formula; system; functional; remark; result
clean W(110) surface; "reaction Hf(OtBu)4 → C16H35HfO4* + H* (by C-H scission; Hf(OtBu)4 = tetrakis(tert-butoxo)hafnium) at a full inhibitor layer of (dimethylamino)trimethylsilane (bound by SiMe3(NMe2) → SiC5H14N* + ½ H2; 2.0 per nm²), less one molecule per cell,, A = 1.48 nm², P = 10 Pa"; transition-state theory on optB88-vdW//r2SCAN+rVV10; "not checked against measurements; with estimated vibrations"; "Arrhenius activation energy of the reaction from the adsorbed state at 250 °C 0.51 eV; log k (base 10, k in s⁻¹) for the surface reaction from the adsorbed state at 250 °C 4.8; log10 of the rate constant of the reverse reaction in s⁻¹ at 250 °C 5.0; log10 of the reaction probability per impingement at T = 250 °C -1.4"
amorphous Al₂O₃ with 7.2 OH/nm²; "reaction [C6H4N3]* + Mo(CO)6 → [C6H4N3]Mo(CO)5* + CO at a full inhibitor layer of benzotriazole (bound by benzotriazole + OH* → C6H4N3* + H2O; 3.6 per nm²), A = 1.11 nm², P = 10 Pa"; transition-state theory on rev-vdW-DF2//r2SCAN+rVV10; "not checked against measurements; one patch of a glass that a learned potential made; the slab has a lower form; with estimated vibrations"; "Arrhenius activation energy of the reaction from the adsorbed state at 250 °C 1.87 eV; log k (base 10, k in s⁻¹) for the surface reaction from the adsorbed state at 250 °C -5.7; log10 of the rate constant of the reverse reaction in s⁻¹ at 250 °C 4.4; log10 of the reaction probability per impingement at T = 250 °C -18.6"
clean Ru(0001) surface; "reaction Ru(cymene)(chd) → C16H21Ru* + H* (by C-H scission; Ru(cymene)(chd) = (1,3-cyclohexadiene)(p-cymene)ruthenium) at a full inhibitor layer of acetylacetone (enol) (bound by Hacac → C5H7O2* + ½ H2; 2.5 per nm²), less one molecule per cell,, A = 1.57 nm², P = 10 Pa"; transition-state theory on r2SCAN+rVV10; "not checked against measurements; the top may be a constrained point on the way into the layer; with estimated vibrations"; "Arrhenius activation energy of the reaction from the adsorbed state at 250 °C 0.53 eV; log10 of the first-order pre-exponential factor for reaction of the adsorbed species in s⁻¹ at 250 °C 12.3; log k (base 10, k in s⁻¹) for the surface reaction from the adsorbed state at 250 °C 7.2; log10 of the reaction probability per impingement at T = 250 °C -2.7"
SiOCH model surface of methylated a-SiO₂ (2.8 Si-CH₃/nm², 1.4 OH/nm²); reaction O-H* + hexyne → O-(hexyne·H)* (hexyne = 3-hexyne), A = 1.45 nm², P = 10 Pa; transition-state theory on rev-vdW-DF2//r2SCAN+rVV10; "this method missed its lab check on sticking probabilities; one patch of a glass that a learned potential made; the slab may have a lower form"; "Arrhenius activation energy of the reaction from the adsorbed state at 250 °C 1.78 eV; log k (base 10, k in s⁻¹) for the surface reaction from the adsorbed state at 250 °C -5.6; log10 of the rate constant of the reverse reaction in s⁻¹ at 250 °C -11.2; log10 of the reaction probability per impingement at T = 250 °C -16.3"
a-Si₃N₄ surface bearing 4.3 NH₂ groups and 4.3 NH groups per nm²; "reaction [C4H7O2]* + Mo(CO)6 → [C4H7O2]Mo(CO)5* + CO at a full inhibitor layer of butanoic acid (bound by nPrCOOH + NH2* → C4H7O2* + NH3; 4.3 per nm²), A = 1.16 nm², P = 10 Pa"; transition-state theory on optB88-vdW//r2SCAN+rVV10; "not checked against measurements; its edge-sharing tetrahedra may be unusually reactive; one patch of a glass that a learned potential made; the slab has a lower form; with estimated vibrations"; "Arrhenius activation energy of the reaction from the adsorbed state at 250 °C 1.29 eV; log k (base 10, k in s⁻¹) for the surface reaction from the adsorbed state at 250 °C -0.2; log10 of the rate constant of the reverse reaction in s⁻¹ at 250 °C 7.6; log10 of the reaction probability per impingement at T = 250 °C -11.3"
amorphous HfO₂ with 6.7 OH/nm²; "reaction [C4H11O3P]* + Ru(tmm)(CO)3 → [C4H11O3P]Ru(tmm)(CO)2* + CO (Ru(tmm)(CO)3 = tricarbonyl(trimethylenemethane)ruthenium) at a full inhibitor layer of butylphosphonic acid (bound by BuPO3H2 + OH* → PC4H10O3* + H2O; 3.3 per nm²), A = 1.19 nm², P = 10 Pa"; transition-state theory on r2SCAN+rVV10; "not checked against measurements; one patch of a glass that a learned potential made; with estimated vibrations"; "Arrhenius activation energy of the reaction from the adsorbed state at 250 °C 2.30 eV; log10 of the first-order pre-exponential factor for reaction of the adsorbed species in s⁻¹ at 250 °C 13.2; log k (base 10, k in s⁻¹) for the surface reaction from the adsorbed state at 250 °C -8.9; log10 of the rate constant of the reverse reaction in s⁻¹ at 250 °C 9.0; Ea,des of the gaseous product at 250 °C (Arrhenius) 0.10 eV; log10 of the prefactor of desorption of the gaseous product in s⁻¹ at 250 °C 13.9"
clean Mo(110) surface; "reaction MoCl5 → MoCl4* + Cl* at a full inhibitor layer of pyrrole (bound by pyrrole → C4H4N* + ½ H2; 4.6 per nm²), A = 1.54 nm², P = 10 Pa"; transition-state theory on rev-vdW-DF2//r2SCAN+rVV10; "not checked against measurements; each molecule is taken to wait as the bound ion; from a constrained structure, not a true saddle; the adsorbed precursor is ionized, so this holds only at about one per cell; the inhibitors move aside, over an unknown barrier; the top may be a constrained point on the way into the layer; with estimated vibrations"; "Arrhenius activation energy of the reaction from the adsorbed state at 400 °C 1.50 eV; log k (base 10, k in s⁻¹) for the surface reaction from the adsorbed state at 400 °C 1.1; log10 of the site-normalized forward reaction rate in s⁻¹ at 400 °C, treating the reaction as irreversible 0.8"
Cu₂O(100) with a bridging OH density of 5.6 nm⁻², as a model of the native oxide on Cu; reaction MoCp2H2 → MoH(C5H5)2* + H* (MoCp2H2 = bis(cyclopentadienyl)dihydridomolybdenum), A = 1.43 nm², P = 10 Pa; transition-state theory on r2SCAN+rVV10; "this method missed its lab check on sticking probabilities; a lower path may exist"; "Arrhenius activation energy of the reaction from the adsorbed state at 250 °C 1.58 eV; log10 of the first-order pre-exponential factor for reaction of the adsorbed species in s⁻¹ at 250 °C 12.3; log k (base 10, k in s⁻¹) for the surface reaction from the adsorbed state at 250 °C -2.9; log10 of the rate constant of the reverse reaction in s⁻¹ at 250 °C -0.7; log10 of the site-normalized forward reaction rate in s⁻¹ at 250 °C, treating the reaction as irreversible -6.6"
bare Co(0001); "reaction Hf(NMe2)4 → Hf(NMe2)3* + NMe2* (Hf(NMe2)4 = tetrakis(dimethylamido)hafnium) at a full inhibitor layer of bis(dimethylamino)dimethylsilane (bound by SiMe2(NMe2)2 → SiC6H17N2* + ½ H2; 0.7 per nm²), 1.47 nm² cell, gas at 10 Pa"; transition-state theory on rev-vdW-DF2//r2SCAN+rVV10; "not checked against measurements; an unconfirmed saddle; the inhibitors move aside, over an unknown barrier; with estimated vibrations"; "Arrhenius activation energy of the reaction from the adsorbed state at 250 °C 0.50 eV; log k (base 10, k in s⁻¹) for the surface reaction from the adsorbed state at 250 °C 8.3; log10 of the rate constant of the reverse reaction in s⁻¹ at 250 °C 5.0; log10 of the site-normalized forward reaction rate in s⁻¹ at 250 °C, treating the reaction as irreversible 4.0"
amorphous WO3 with 4.1 OH per nm² (a model of tungsten's native oxide); reaction O-H* + HfCp2Cl2 → O-Hf(C5H5)2Cl* + HCl (HfCp2Cl2 = dichlorobis(cyclopentadienyl)hafnium), 1.46 nm² cell, gas at 10 Pa; transition-state theory on rev-vdW-DF2//r2SCAN+rVV10; "this method missed its lab check on sticking probabilities; a lower path may exist; a structure isn't fully relaxed; one patch of a glass that a learned potential made"; "Arrhenius activation energy of the reaction from the adsorbed state at 250 °C 0.53 eV; log k (base 10, k in s⁻¹) for the surface reaction from the adsorbed state at 250 °C 6.6; log10 of the rate constant of the reverse reaction in s⁻¹ at 250 °C 7.8; log10 of the reaction probability per impingement at T = 250 °C -3.6"
clean TiN (100) facet; "reaction [C2H6N]* + Ru(EtCp)(dmpd) → dmpd* + [C2H6N]Ru(EtCp) (Ru(EtCp)(dmpd) = (2,4-dimethylpentadienyl)(ethylcyclopentadienyl)ruthenium) at a full inhibitor layer of bis(dimethylamino)dimethylsilane (bound by SiMe2(NMe2)2 → SiC4H12N* + C2H6N*; 1.1 per nm²), A = 1.78 nm², P = 10 Pa"; transition-state theory on r2SCAN+rVV10; "not checked against measurements; a higher saddle may lie on the way; a structure isn't fully relaxed; an upper limit; from a constrained structure, not a true saddle; its electronic state is in doubt; the true top may be higher; with estimated vibrations"; "Arrhenius activation energy of the reaction from the adsorbed state at 250 °C 3.68 eV; log10 of the first-order pre-exponential factor for reaction of the adsorbed species in s⁻¹ at 250 °C 13.6; log k (base 10, k in s⁻¹) for the surface reaction from the adsorbed state at 250 °C -21.9"
clean Cu(111) surface; reaction MoCl5 → MoCl4* + Cl*, A = 0.88 nm², P = 10 Pa; transition-state theory on rev-vdW-DF2//r2SCAN+rVV10; this method missed its lab check on sticking probabilities; "Arrhenius activation energy of the reaction from the adsorbed state at 250 °C 0.24 eV; log k (base 10, k in s⁻¹) for the surface reaction from the adsorbed state at 250 °C 10.4; log10 of the rate constant of the reverse reaction in s⁻¹ at 250 °C 8.7; log10 of the site-normalized forward reaction rate in s⁻¹ at 250 °C, treating the reaction as irreversible 4.1"